Computed values

formula; space group; system; method; result
LiAsF6; R-3; Sb substituting for As, 1 in 4; WC; substitutional energy -0.89 eV
Sb2Se2Te; -; I_Te in a sheet, +1.5% in-plane biaxial strain, 1 in 7 substituted; HSEsol; "calculated widest DOS gap near the Fermi level EF 0.746 eV; calculated energy gap between occupied and unoccupied states 0.000 eV; total spin moment ms of the cell 1 μB; highest spin magnetic moment among all atomic sites 0.028 μB"